DFT results

With r2SCAN+rVV10, we obtain for a structurally rearranged, initially clean (001) face of monoclinic HfO$_2$ with 0.9 oxygen atoms per square nanometer each replaced by 2 Br (1.05 nm² surface cell) (remark: from a provisional projection) a mean ICOHP for Br-Hf pairs where the added Br binds to 2 Hf of -3.15 eV and a mean bromine–hafnium bond order (ICOBI) for added bromine bound to 2 Hf of 0.50.